Within r2SCAN's bands fitted to HSE06's (with spin-orbit coupling), wurtzite-stannite Cu2MgSiS4 is found to have a band gap of the bands used, in HSE06 with spin-orbit coupling of 3.07 eV.
Li2MgSiS4 in Pmn21 was studied in r2SCAN's bands fitted to HSE06's (with spin-orbit coupling), where its band gap of the bands used, in HSE06 with spin-orbit coupling equals 4.49 eV.
Mg2Zn3SeS4 in I-4m2 was studied in r2SCAN's bands fitted to HSE06's (with spin-orbit coupling), where its band gap of the bands used, in HSE06 with spin-orbit coupling equals 3.47 eV.